Simulation summary

crystal  case  functional  remark  IR intensity gain per cell, expressed as a single line of equal peak height [km/mol]
hydroxylated α-cristobalite SiO2(101) (single silanols, 4.9 OH/nm²)  gain peak (mostly the symmetric C-H stretch of CH3 bonded to C) in the infrared difference spectrum (after less before, reacting groups only, field normal to the surface, 20 cm-1 line width) of the step O-H* + Ru(EtCp)(dmpd) → O-Ru(dmpd)* + EtCpH (dmpd = 2,4-dimethylpentadienyl), cell area 1.6 nm²  r2SCAN+rVV10  not checked against measurements; the product may have lower forms  10